Q: What does HSE06 give for Lu8O8H7F (R3m, No. 160) (at 20 GPa)?
A: The me* is 0.81 m₀.

Q: What does TASK give for Mo2Se3Te (P-6m2, No. 187)?
A: The me* is 0.71 m₀.

Task: estimate the HSE06 result for Cs2In3I2Br3 (C2/m).
Answer: me* 0.83 m₀

Q: What does r2SCAN-L give for BaGa2B2O7 (Cmcm, No. 63)?
A: The me* is 0.45 m₀.

Q: What does HSE06 give for MoTe2 (P-6m2, No. 187) (at 2 GPa)?
A: The me* is 0.47 m₀.

Task: estimate the PBEsol result for Ag3PS4 (Pmn2_1, No. 31) (-3.6% uniaxial strain along [010]).
Answer: me* 0.20 m₀

Q: What does r2SCAN give for Bi3SbS3 (P2_1/m, No. 11)?
A: The me* is 0.16 m₀.

Task: estimate the AM05 result for Ba2MoO5 (I4mm).
Answer: me* 2.27 m₀

Task: estimate the PBEsol result for In2Al3As4Sb (Imm2, No. 44) (on the lattice of Ga2Al3As4Sb).
Answer: me* 0.20 m₀

Task: estimate the PBEsol result for delafossite ScCuO2 (R-3m).
Answer: me* 0.66 m₀

Task: estimate the HSE06+D3(BJ) result for C24H16F4I2N2 (P-1, No. 2) (+2.4% uniaxial strain along [010]) (remark: doubtful).
Answer: me* 5.49 m₀

Task: estimate the r2SCAN result for SbGaO3 (Pnma).
Answer: me* 1.03 m₀

Q: What does r2SCAN give for Al2TaNbO8 (Cm, No. 8) (remark: doubtful)?
A: The me* is 1.52 m₀.

Task: estimate the r2SCAN-L result for CaCdPH (P6_3mc, No. 186) (-1% biaxial strain in the (0001) plane).
Answer: me* 0.50 m₀

Q: What does TASK give for GaPbIO6 (P312, No. 149)?
A: The me* is 0.62 m₀.

Task: estimate the PBEsol result for YBiO4 (I4_1/amd, No. 141) (-2.4% biaxial strain in the (001) plane, other dimensions held).
Answer: me* 0.23 m₀